First-principles data

At the r²SCAN+rVV10 level, BaAu2SnS4 [No. 23] shows an average volume per atom of 25.9 Å3/atom.